First-principles data

We ran r2SCAN meta-GGA on KBaBi (space group P-62m) and found that its c13 is 12.76 GPa, its c33 is 42.23 GPa, its c44 is 13.81 GPa, its Poisson's ratio from the Hill-averaged bulk and shear moduli is 0.254, its longitudinal sound velocity vl (polycrystalline) is 2.785 km s⁻¹ and its polycrystalline shear wave velocity is 1.599 km s⁻¹. When Zn4MgS3Se2 (space group R3m) is calculated with r2SCAN meta-GGA, the c13 is 40.65 GPa, the c33 is 125.7 GPa, the c44 is 25.02 GPa, the Poisson's ratio from the Hill-averaged bulk and shear moduli is 0.312, the longitudinal sound velocity vl (polycrystalline) is 5.079 km s⁻¹ and the polycrystalline shear wave velocity is 2.656 km s⁻¹. We ran DFT (PBEsol) on TiAg2MgSe4 (space group I-4) and found that its c13 is 50.49 GPa, its c33 is 63.08 GPa, its c44 is 11.20 GPa, its Poisson's ratio from the Hill-averaged bulk and shear moduli is 0.417, its longitudinal sound velocity vl (polycrystalline) is 3.712 km s⁻¹ and its polycrystalline shear wave velocity is 1.402 km s⁻¹. We ran vdW-DF2 on SnSe2 (space group R-3m) and found that its c13 is 11.42 GPa, its c33 is 19.61 GPa, its c44 is 3.74 GPa and its Poisson's ratio from the Hill-averaged bulk and shear moduli is 0.296.